{"compound": "amorphous ternary oxide containing indium and zinc in a mole ratio of 5 to 1", "system": "O atom (of those within 4 Å) whose 1s level changes most at an O vacancy (charge 0)", "method": "HSE06 on r2SCAN geometries", "remark": "such values missed their lab check; a learned potential made the glass; most sites may ionize in a larger cell; some sites aren't minima in HSE06; some sites include a lasting rearrangement of the glass", "size of the quadrupole coupling C_Q of ¹⁷O (mean over 6 sites) [MHz]": 4.11, "size of the quadrupole coupling C_Q of ¹⁷O (lowest of 6 sites) [MHz]": 0.60, "size of the quadrupole coupling C_Q of ¹⁷O (highest of 6 sites) [MHz]": 5.80, "scatter (1σ) of the size of the quadrupole coupling C_Q of ¹⁷O (over 6 sites) [MHz]": 1.95}
{"compound": "amorphous indium gallium zinc oxide with an atomic ratio of In:Ga:Zn = 3:2:1", "system": "hydroxyl's O at interstitial H (charge +1)", "method": "r2SCAN meta-GGA", "remark": "such values missed their lab check; a learned potential made the glass; some sites include a lasting rearrangement of the glass", "size of the quadrupole coupling C_Q of ¹⁷O (mean over 8 sites) [MHz]": 5.76, "size of the quadrupole coupling C_Q of ¹⁷O (lowest of 8 sites) [MHz]": 4.96, "size of the quadrupole coupling C_Q of ¹⁷O (highest of 8 sites) [MHz]": 7.07, "scatter (1σ) of the size of the quadrupole coupling C_Q of ¹⁷O (over 8 sites) [MHz]": 0.75}
{"compound": "amorphous indium gallium zinc oxide with an atomic ratio of In:Ga:Zn = 3:1:1", "system": "O atom (of those within 4 Å) whose 1s level changes most at an O vacancy (charge +2)", "method": "LAK on r2SCAN geometries", "remark": "such values missed their lab check; a learned potential made the glass; some sites aren't minima in HSE06; some sites include a lasting rearrangement of the glass", "size of the quadrupole coupling C_Q of ¹⁷O (mean over 16 sites) [MHz]": 3.67, "size of the quadrupole coupling C_Q of ¹⁷O (lowest of 16 sites) [MHz]": 1.23, "size of the quadrupole coupling C_Q of ¹⁷O (highest of 16 sites) [MHz]": 6.33, "scatter (1σ) of the size of the quadrupole coupling C_Q of ¹⁷O (over 16 sites) [MHz]": 1.46, "size of the quadrupole coupling C_Q of ¹⁷O (mean over the 3 sites where it's bonded to 2 In and 1 Ga) [MHz]": 5.21, "size of the quadrupole coupling C_Q of ¹⁷O (mean over the 3 sites where it's bonded to 3 In) [MHz]": 5.20}
{"compound": "amorphous indium gallium zinc oxide with an atomic ratio of In:Ga:Zn = 1:1:4", "system": "O atom (of those within 4 Å) whose 1s level changes most at an O vacancy (charge +2)", "method": "LAK on r2SCAN geometries", "remark": "such values missed their lab check; a learned potential made the glass; some sites include a lasting rearrangement of the glass", "size of the quadrupole coupling C_Q of ¹⁷O (mean over 16 sites) [MHz]": 3.08, "size of the quadrupole coupling C_Q of ¹⁷O (lowest of 16 sites) [MHz]": 0.94, "size of the quadrupole coupling C_Q of ¹⁷O (highest of 16 sites) [MHz]": 5.48, "scatter (1σ) of the size of the quadrupole coupling C_Q of ¹⁷O (over 16 sites) [MHz]": 1.54, "size of the quadrupole coupling C_Q of ¹⁷O (mean over the 4 sites where it's bonded to 1 In, 1 Ga and 1 Zn) [MHz]": 4.70, "size of the quadrupole coupling C_Q of ¹⁷O (mean over the 3 sites where it's bonded to 4 Zn) [MHz]": 1.24}
{"compound": "amorphous indium gallium zinc oxide with an atomic ratio of In:Ga:Zn = 10:1:1", "system": "O atom (of those within 4 Å) whose 1s level changes most at an O vacancy (charge 0)", "method": "r2SCAN meta-GGA", "remark": "such values missed their lab check; a learned potential made the glass; most sites may ionize in a larger cell; some sites include a lasting rearrangement of the glass", "size of the quadrupole coupling C_Q of ¹⁷O (mean over 14 sites) [MHz]": 3.14, "size of the quadrupole coupling C_Q of ¹⁷O (lowest of 14 sites) [MHz]": 1.10, "size of the quadrupole coupling C_Q of ¹⁷O (highest of 14 sites) [MHz]": 6.02, "scatter (1σ) of the size of the quadrupole coupling C_Q of ¹⁷O (over 14 sites) [MHz]": 1.61, "size of the quadrupole coupling C_Q of ¹⁷O (mean over the 3 sites where it's bonded to 2 In and 1 Ga) [MHz]": 4.64, "size of the quadrupole coupling C_Q of ¹⁷O (mean over the 5 sites where it's bonded to 4 In) [MHz]": 2.21}
{"compound": "amorphous ternary oxide containing indium and zinc in a mole ratio of 1 to 3", "system": "O atom (of those within 4 Å) whose 1s level changes most at an O vacancy (charge +2)", "method": "HSE06 on r2SCAN geometries", "remark": "such values missed their lab check; a learned potential made the glass; some sites include a lasting rearrangement of the glass", "size of the quadrupole coupling C_Q of ¹⁷O (mean over the 3 sites where it's bonded to 4 Zn) [MHz]": 3.47}
{"compound": "amorphous ternary oxide containing gallium and zinc in a mole ratio of 1 to 5", "system": "O atom (of those within 4 Å) whose 1s level changes most at interstitial H (charge -1)", "method": "HSE06 on r2SCAN geometries", "remark": "such values missed their lab check; a learned potential made the glass; some sites include a lasting rearrangement of the glass; most sites probably have a lower form", "size of the quadrupole coupling C_Q of ¹⁷O (mean over 8 sites) [MHz]": 3.28, "size of the quadrupole coupling C_Q of ¹⁷O (lowest of 8 sites) [MHz]": 1.66, "size of the quadrupole coupling C_Q of ¹⁷O (highest of 8 sites) [MHz]": 5.06, "scatter (1σ) of the size of the quadrupole coupling C_Q of ¹⁷O (over 8 sites) [MHz]": 1.27}
{"compound": "InGaZnO₄ in the amorphous phase", "system": "O atom (of those within 4 Å) whose 1s level changes most at an O vacancy holding two H (charge 0)", "method": "r2SCAN meta-GGA", "remark": "such values missed their lab check; a learned potential made the glass; some sites aren't minima in HSE06; some sites include a lasting rearrangement of the glass", "size of the quadrupole coupling C_Q of ¹⁷O (mean over 15 sites) [MHz]": 3.97, "size of the quadrupole coupling C_Q of ¹⁷O (lowest of 15 sites) [MHz]": 1.64, "size of the quadrupole coupling C_Q of ¹⁷O (highest of 15 sites) [MHz]": 5.23, "scatter (1σ) of the size of the quadrupole coupling C_Q of ¹⁷O (over 15 sites) [MHz]": 1.10}